First-principles data

Q: What does r²SCAN on HSE06 geometries give for a gallium–nitrogen divacancy in wurtzite gallium nitride (P6_3mc, #186) (charge -1, spin 1/2, about C1 symmetry, nucleus: Ga with 4 N at 1.95 Å, 3.49 Å from the atom with the most spin) (remark: the isotropic part lacks core polarization; in a test radical the isotropic part was over 25% off the all-electron value)?
A: The Fermi contact term for ⁶⁹Ga is -8.82 MHz and the axial hyperfine coupling constant b of ⁶⁹Ga (with A∥ = a + 2b) is 0.50 MHz.

Task: estimate the PBEsol on HSE06 geometries result for the complex formed by Mg incorporated on the Ga sublattice and a missing O atom in β-gallium oxide (C2/m, #12) (charge 0, spin 1/2, on the O site with 3 Ga at a mean 1.91 Å and the Ga site with 6 O at a mean 2.00 Å, about C1 symmetry, nucleus: Ga with 5 O at 1.91 to 1.98 Å, 3.52 Å from the atom with the most spin) (remark: this charge is never the stable one; the isotropic part lacks core polarization).
Answer: Fermi contact term for ⁶⁹Ga 121 MHz and axial hyperfine coupling constant b of ⁶⁹Ga (with A∥ = a + 2b) 6.78 MHz